Within rev-vdW-DF2, CHOH on Mo(321) with 6.3 preadsorbed Br atoms per nm² (1.11 nm² of surface per periodic cell) is found to have a minimum adsorbate–surface C–Mo distance of 2.22 Å, a minimum adsorbate–surface O–Mo distance of 2.26 Å, a length of the C–H bond in the adsorbed state of 1.10 Å, a length of the C–O bond in the adsorbed state of 1.47 Å and a length of the O–H bond in the adsorbed state of 1.00 Å.